monoclinic ordered NaCl0.6I0.4 (#12), -0.5% (001) biaxial strain
functional: PBE
remark: doubtful
hole effective mass (harmonic mean over directions): 1.111 m_0

tetragonal strontium lead titanium oxide (SrPbTi2O6) (#123), -1.2% (001) biaxial strain
functional: r²SCAN
remark: doubtful
hole effective mass (harmonic mean over directions): 0.827 m_0

tetragonal barium titanium oxide (Ba3TiO5) (#140), under 16 GPa pressure
functional: PBEsol
remark: doubtful
hole effective mass (harmonic mean over directions): 1.118 m_0

tetragonal ordered Hf0.5Zr0.5O2 (#88), uniaxial strain ∥ [001]: +1.5%
functional: r²SCAN
remark: doubtful
hole effective mass (harmonic mean over directions): 1.304 m_0

monoclinic Ge3SSeTe (#8), shear strain of +2.25% between the [010] and [001] directions
functional: PBE
remark: doubtful
hole effective mass (harmonic mean over directions): 0.187 m_0

trigonal copper indium aluminum sulfide (Cu2InAlS4) (#164)
functional: PBEsol
hole effective mass (harmonic mean over directions): 0.753 m_0

In3Al4P3As4 (R3m), +0.8% biaxial strain in the (0001) plane
functional: PBEsol
hole effective mass (harmonic mean over directions): 0.223 m_0
strain energy per atom: 1.364 meV atom⁻¹
average in-plane stress (tensile positive): 1.148 GPa

orthorhombic lithium bismuth oxide (Li3BiO4) (#31)
functional: RPBE
hole effective mass (harmonic mean over directions): 1.277 m_0

rhombohedral gallium scandium nitride (Ga5ScN6) (#146), with the lattice vectors of Ga5AlN6
functional: mBJ
hole effective mass (harmonic mean over directions): 0.827 m_0

Mo3S5Te, two-dimensional (2D) nanosheet, biaxial in-plane strain ε = +0.5%
functional: GFN1-xTB (tight binding)
hole effective mass (harmonic mean over directions): 1.454 m_0
strain energy per atom: 0.465 meV atom⁻¹
mean in-plane 2D stress (positive = tensile): 0.476 N/m

rhombohedral CsHgAs3O6 (#146), +1% (0001) biaxial strain
functional: TPSS
hole effective mass (harmonic mean over directions): 0.951 m_0

In5Ga3Se8 (C2)
functional: PBEsol
hole effective mass (harmonic mean over directions): 0.262 m_0

In2GaAlAs4 (Pmm2), -0.8% biaxial strain in the (100) plane
functional: PBE+D4
hole effective mass (harmonic mean over directions): 0.063 m_0
strain energy per atom: 1.308 meV atom⁻¹
average in-plane stress (tensile positive): -1.008 GPa

monoclinic ordered In0.5Al0.5Se (#8), uniaxial strain ∥ [100]: +2%
functional: GLLB-SC
hole effective mass (harmonic mean over directions): 0.356 m_0

monoclinic hafnium zirconium titanium oxide (HfZr2TiO8) (#3), shear strain of +1.5% between the [010] and [001] directions
functional: r²SCAN
remark: doubtful
hole effective mass (harmonic mean over directions): 2.928 m_0

tetragonal barium lead tin oxide (Ba2PbSn3O9) (#123), uniaxial strain ∥ [100]: +2%
functional: PBEsol
remark: doubtful
hole effective mass (harmonic mean over directions): 1.078 m_0